DFT results

the aqueous reaction of water with the ZrO$_2$ model cluster Zr(OH)$_2$F-OZr(OH)$_3$ that breaks the Zr–O bond (+3 explicit H2O, pure H2O, hydrolysis) was studied in ωB97M-V/C-PCM//B3LYP-D4 (remark: this method missed its lab check; includes the metal's uptake of water; the metal may hold too few waters; forms with a further bridge, which can be much lower, were left out), where its Gibbs energy of the reactant complex relative to the separated reactants (25 °C) equals -145.8 kJ/mol, its Gibbs energy of the transition state relative to the separated reactants (Zr-O breaks, 25 °C) equals -74.6 kJ/mol and its Gibbs energy of the product complex relative to the separated reactants (25 °C) equals -91.8 kJ/mol.